| formula | symmetry | case | functional | remark | binding energy of interstitial bromine to the vacancy excluding ZPE (positive for attraction) [eV] | trapping energy of interstitial bromine at the vacancy (positive if trapping is favourable, including r2SCAN zero-point energy) [eV] |
|---|---|---|---|---|---|---|
| dinickel silicide | Pnma | bromine trapped by the nickel vacancy, the lowest of the inequivalent Ni sites, Br next to 9 Ni and 1 Si, one Si atom moved from its own site to a site of Ni | PBEsol on rescaled r2SCAN geometries | not checked against measurements; the whole cell distorts with the interstitial, so it may depend much on the cell's size; the small cell strains the interstitial, raising its energy; includes the vacancy's move to another kind of site | 3.09 | 3.08 |